DFT results

| crystal | space group | system | method | density of states N(E) averaged over approximately E_F ± 0.2 eV [states/eV per atom] | spin polarisation of the electronic states near the Fermi level [%] | highest spin magnetic moment among all atomic sites [μ_B] | E_MAE (easy axis > 0) [meV per atom] | K_MCA (> 0 for an easy axis) [MJ/m³] | M_orb for the most magnetic atomic species [μ_B] |
|---|---|---|---|---|---|---|---|---|---|
| CoPd5 | R32, No. 155 | external pressure of 6 GPa | PBEsol | 1.316 | -64.31 | 2.136 | -0.078 | -0.916 | 0.115 |